[r2SCAN+rVV10] non-crystalline Al2O3 with 7.2 F atoms per square nanometre, reaction AlH2* + F* + H2(g) → AlH3* + HF(g) at a top Al atom (originally bonded to 2 O and 2 F), 1.11 nm² surface cell (remark: not checked against measurements; a state may be metastable; one patch of a glass that a learned potential made; the surface is metastable, as it has a lower form): reaction energy for uptake of the ligand = 2.60 eV